DFT results

Crystal	Space group	Method	Remark	Formation energy per atom [eV/atom]
ordered In₀.₂₅Ga₀.₂₅Al₀.₅Sb	#115	r2SCAN+D3(BJ)-ATM	doubtful: it includes the strain energy of another functional's geometry	-0.20
MoHfP₂	#44	PET-OMat-S (machine-learned potential)	-	-0.90